{"formula": "the reaction CCHCHC* → CHCHC* + C* on Pt(111)", "xc": "optB88-vdW//rev-vdW-DF2", "remark": "not checked against measurements", "reaction energy relative to isolated adsorbed species, without coadsorbate interactions [eV]": 0.50}
{"formula": "the reaction ZrBr4* + Al* → ZrBr3* + AlBr* on Al-terminated D023-ZrAl3(110)", "xc": "RPBE//rev-vdW-DF2", "remark": "this method puts whole depositions too far uphill", "reaction energy relative to isolated adsorbed species, without coadsorbate interactions [eV]": 0.47}
{"formula": "amorphous Y2O3 network", "case": "reaction Y-O + NH3 → Y-NH2 + H-O of one molecule with one Y-O bond, arithmetic mean across 3 typical bonds", "xc": "rev-vdW-DF2 on r²SCAN+rVV10 geometries", "remark": "the same calculation in r2SCAN+rVV10 missed its lab check on reaction energies; a learned potential made the glass; the search is unsure in glasses with a metal; many such bonds gave no path; at some sites the attacked bond doesn't fully break; includes a settling of the glass itself; at some sites it includes a lasting rearrangement of the glass", "reaction energy ΔE referenced to the isolated molecule and the bare glass, negative if favorable [eV]": 1.03}
{"formula": "elementary step *SiF4 → *SiF3 + *F on the Si/Ti-terminated (131) facet of TiSi2 (C54 structure, a < b < c)", "xc": "rev-vdW-DF2", "remark": "not checked against measurements", "reaction energy relative to isolated adsorbed species, without coadsorbate interactions [eV]": -1.47}
{"formula": "dissociation of adsorbed Al(CH3)2ClI into adsorbed Al(CH3)ClI and CH3 on Al/Cu-terminated η2-CuAl(001) (axis setting b < c < a)", "xc": "RPBE//rev-vdW-DF2", "remark": "this method puts whole depositions too far uphill", "reaction energy relative to isolated adsorbed species, without coadsorbate interactions [eV]": -0.50}
{"formula": "SiF3* scission to SiF2* + F* on Si-terminated ZrSi2 (021) (axis convention c < a < b)", "xc": "optB88-vdW//rev-vdW-DF2", "remark": "not checked against measurements", "reaction energy relative to isolated adsorbed species, without coadsorbate interactions [eV]": 0.12}
{"formula": "hydrogenated amorphous silicon carbide (SiC:H) with 42% H (modelled as Si40C44H60)", "case": "reaction Si-Si + CH3OH → Si-OCH3 + H-Si of one molecule with one Si-Si bond, at one 2.47 Å bond picked as typical, with the attacked Si bonded to 3 C and 1 Si, and the leaving Si to 3 C and 1 Si at angles of 94°, 119° and 126° to the bond", "xc": "PBE0-D3(BJ) on r²SCAN+rVV10 geometries", "remark": "the same calculation in r2SCAN+rVV10 missed its lab check on reaction energies; the glass is a bond-switching model", "reaction energy ΔE referenced to the isolated molecule and the bare glass, negative if favorable [eV]": 0.60}
{"formula": "reaction cyclo[C(CHC)CCHCHCH]* → cyclo[C(CH)CCHCHCH]* + C* on Al-terminated Ni2Al3(10-11)", "xc": "RPBE//rev-vdW-DF2", "remark": "not checked against measurements", "reaction energy relative to isolated adsorbed species, without coadsorbate interactions [eV]": -0.15}